* rhombohedral Rb2KAu3Bi2 (R-3m, no. 166), neutral Bi_{i}, supercell of 32 atoms: HSE06 hybrid DFT calculated gap between filled and empty levels 0.000 eV
* monoclinic Au5Zn2Al2(001) surface (C2/m, no. 12), slab thickness = 10.4 Å: rev-vdW-DF2 (remark: doubtful: it includes the strain energy of another functional's geometry) surface energy 0.77 J/m²
* triclinic LiCl2(100) surface (P-1, no. 2), slab thickness = 7.0 Å: r2SCAN meta-GGA surface energy 0.10 J/m²
* tetragonal TiNb5Mo4Co2 (I4mm, no. 107): GGA-PBEsol volume 15.4 Å³ per atom
* triclinic Ge15C (P1, no. 1): GFN1-xTB (tight binding) density of states within about 0.4 eV of the Fermi level 0.095 states/eV per atom
* monoclinic ordered Cd0.375Zn0.625O (Pm, no. 6): r2SCAN meta-GGA energy of formation -1.43 eV per atom
* cubic LaYRuCu (F-43m, no. 216): HSEsol+SOC calculated band gap 0.00 eV
* rhombohedral ordered In0.4Ga0.6As0.2Sb0.8(11-20) surface (R3m, no. 160), slab thickness = 4.4 Å: r²SCAN+D3(BJ) (remark: doubtful: it includes the strain energy of another functional's geometry) surface energy 0.52 J/m²
* tetragonal Ca2Pt3AuGe4 (P-4m2, no. 115), neutral Au_{i}, supercell of 30 atoms: HSEsol density of states within about 0.4 eV of the Fermi level 0.327 states/eV per atom
* hexagonal Sr2Au3Al6 (P-62m, no. 189): PET-OMAD-S (machine-learned potential) bulk modulus 70 GPa
* tetragonal PtNi4Cu4 (I4/mmm, no. 139): EAM (force field) elastic constant C44 106.7 GPa, Poisson's ratio (Hill average) 0.315, longitudinal speed of sound in a polycrystal 4.887 km/s, transverse speed of sound in a polycrystal 2.541 km/s, elastic Debye temperature 376.3 K
* tetragonal Rh5CuAl4 (P4/mmm, no. 123): HISS calculated band gap 0.00 eV